Computed values

diffusion of the interstitial C along the Σ5 (310)[001] symmetric tilt grain boundary in θ-CuAl2; PBEsol (remark: not checked against measurements; some host atoms leave their sites in the lowest form); segregation energy from the same defect in bulk CuAl2 (negative if bound): -0.28 eV
diffusion of the interstitial H along the coincidence interface of Al-terminated θ-CuAl2(001) with O-terminated α-quartz SiO2(0001), matched at 3:5 surface cells, rotated by 15°, SiO2 strained by 3.5% and -0.4%; PBEsol (remark: the same calculation in r2SCAN missed its lab check; an idealized interface); segregation energy from the same defect in bulk CuAl2 (negative if bound): -0.68 eV
diffusion of the interstitial O along the coincidence interface of Al-terminated θ-CuAl2(001) with Ta-terminated WC-type TaN(0001), matched at 3:15 surface cells, rotated by 15°, TaN strained by 0.1% and -3.7%; r2SCAN (remark: this method missed its lab check; an idealized interface); segregation energy from the same defect in bulk CuAl2 (negative if bound): -0.76 eV